{"formula": "isolated neutral Ne–Pt atom pair", "case": "lowest electronic state found", "xc": "scalar-relativistic r²SCAN", "energy difference ΔE between the second-lowest and lowest electronic configurations found at a separation of 1.8 Å [eV]": 0.49, "energy difference ΔE between the second-lowest and lowest electronic configurations found at a separation of 2 Å [eV]": 0.04, "energy difference ΔE between the second-lowest and lowest electronic configurations found at a separation of 2.2 Å [eV]": 0.05, "energy difference ΔE between the second-lowest and lowest electronic configurations found at a separation of 2.4 Å [eV]": 0.06, "energy difference ΔE between the second-lowest and lowest electronic configurations found at a separation of 2.6 Å [eV]": 0.04, "energy difference ΔE between the second-lowest and lowest electronic configurations found at a separation of 2.8 Å [eV]": 0.01}
{"formula": "an isolated pair of neutral Ni and W atoms", "case": "lowest electronic state found", "xc": "scalar-relativistic r²SCAN", "energy difference ΔE between the second-lowest and lowest electronic configurations found at a separation of 1.8 Å [eV]": 0.43, "energy difference ΔE between the second-lowest and lowest electronic configurations found at a separation of 2 Å [eV]": 0.40}
{"formula": "an isolated pair of neutral Ti and Rb atoms", "case": "lowest electronic state found", "xc": "scalar-relativistic r²SCAN", "energy difference ΔE between the second-lowest and lowest electronic configurations found at a separation of 0.6 Å [eV]": 0.21, "energy difference ΔE between the second-lowest and lowest electronic configurations found at a separation of 0.7 Å [eV]": 0.86, "energy difference ΔE between the second-lowest and lowest electronic configurations found at a separation of 0.8 Å [eV]": 0.43, "energy difference ΔE between the second-lowest and lowest electronic configurations found at a separation of 0.9 Å [eV]": 0.86, "energy difference ΔE between the second-lowest and lowest electronic configurations found at a separation of 1 Å [eV]": 0.52, "energy difference ΔE between the second-lowest and lowest electronic configurations found at a separation of 1.1 Å [eV]": 0.78}
{"formula": "an isolated pair of neutral W and Os atoms", "case": "lowest electronic state found", "xc": "scalar-relativistic r²SCAN", "energy difference ΔE between the second-lowest and lowest electronic configurations found at a separation of 1.1 Å [eV]": 0.26, "energy difference ΔE between the second-lowest and lowest electronic configurations found at a separation of 1.2 Å [eV]": 0.13, "energy difference ΔE between the second-lowest and lowest electronic configurations found at a separation of 1.3 Å [eV]": 0.10, "energy difference ΔE between the second-lowest and lowest electronic configurations found at a separation of 1.4 Å [eV]": 0.31, "energy difference ΔE between the second-lowest and lowest electronic configurations found at a separation of 1.5 Å [eV]": 0.32, "energy difference ΔE between the second-lowest and lowest electronic configurations found at a separation of 1.6 Å [eV]": 0.33}
{"formula": "isolated neutral Na–Ba atom pair", "case": "lowest electronic state found", "xc": "scalar-relativistic r²SCAN", "energy difference ΔE between the second-lowest and lowest electronic configurations found at a separation of 3.5 Å [eV]": 0.28}
{"formula": "isolated neutral Rb–W atom pair", "case": "lowest electronic state found", "xc": "scalar-relativistic r²SCAN", "energy difference ΔE between the second-lowest and lowest electronic configurations found at a separation of 0.35 Å [eV]": 0.06, "energy difference ΔE between the second-lowest and lowest electronic configurations found at a separation of 0.45 Å [eV]": 0.89, "energy difference ΔE between the second-lowest and lowest electronic configurations found at a separation of 0.9 Å [eV]": 0.44, "energy difference ΔE between the second-lowest and lowest electronic configurations found at a separation of 1 Å [eV]": 0.80, "energy difference ΔE between the second-lowest and lowest electronic configurations found at a separation of 1.2 Å [eV]": 0.24, "energy difference ΔE between the second-lowest and lowest electronic configurations found at a separation of 1.3 Å [eV]": 0.48}
{"formula": "an isolated pair of neutral K and Mo atoms", "case": "lowest electronic state found", "xc": "scalar-relativistic r²SCAN", "energy difference ΔE between the second-lowest and lowest electronic configurations found at a separation of 0.25 Å [eV]": 0.32, "energy difference ΔE between the second-lowest and lowest electronic configurations found at a separation of 0.35 Å [eV]": 0.39, "energy difference ΔE between the second-lowest and lowest electronic configurations found at a separation of 0.4 Å [eV]": 0.75, "energy difference ΔE between the second-lowest and lowest electronic configurations found at a separation of 0.45 Å [eV]": 0.25, "energy difference ΔE between the second-lowest and lowest electronic configurations found at a separation of 0.5 Å [eV]": 0.97, "energy difference ΔE between the second-lowest and lowest electronic configurations found at a separation of 0.8 Å [eV]": 0.01}
{"formula": "isolated neutral Ne–Ti atom pair", "case": "lowest electronic state found", "xc": "scalar-relativistic r²SCAN", "energy difference ΔE between the second-lowest and lowest electronic configurations found at a separation of 2.4 Å [eV]": 0.12, "energy difference ΔE between the second-lowest and lowest electronic configurations found at a separation of 2.6 Å [eV]": 0.08, "energy difference ΔE between the second-lowest and lowest electronic configurations found at a separation of 2.8 Å [eV]": 0.06}
{"formula": "an isolated pair of neutral Co and Ir atoms", "case": "lowest electronic state found", "xc": "scalar-relativistic r²SCAN", "energy difference ΔE between the second-lowest and lowest electronic configurations found at a separation of 1.6 Å [eV]": 0.39, "energy difference ΔE between the second-lowest and lowest electronic configurations found at a separation of 1.8 Å [eV]": 0.51}
{"formula": "isolated neutral N–Lu atom pair", "case": "lowest electronic state found", "xc": "scalar-relativistic r²SCAN", "energy difference ΔE between the second-lowest and lowest electronic configurations found at a separation of 1.3 Å [eV]": 0.01, "energy difference ΔE between the second-lowest and lowest electronic configurations found at a separation of 1.4 Å [eV]": 0.03, "energy difference ΔE between the second-lowest and lowest electronic configurations found at a separation of 1.5 Å [eV]": 0.01, "energy difference ΔE between the second-lowest and lowest electronic configurations found at a separation of 1.6 Å [eV]": 0.04}
{"formula": "an isolated pair of neutral C and I atoms", "case": "lowest electronic state found", "xc": "scalar-relativistic r²SCAN", "energy difference ΔE between the second-lowest and lowest electronic configurations found at a separation of 1.3 Å [eV]": 0.92}
{"formula": "isolated neutral F–Ba atom pair", "case": "lowest electronic state found", "xc": "scalar-relativistic r²SCAN", "energy difference ΔE between the second-lowest and lowest electronic configurations found at a separation of 0.35 Å [eV]": 0.05, "energy difference ΔE between the second-lowest and lowest electronic configurations found at a separation of 0.4 Å [eV]": 0.08, "energy difference ΔE between the second-lowest and lowest electronic configurations found at a separation of 0.45 Å [eV]": 0.77, "energy difference ΔE between the second-lowest and lowest electronic configurations found at a separation of 0.5 Å [eV]": 0.03, "energy difference ΔE between the second-lowest and lowest electronic configurations found at a separation of 0.6 Å [eV]": 0.18, "energy difference ΔE between the second-lowest and lowest electronic configurations found at a separation of 0.7 Å [eV]": 0.62}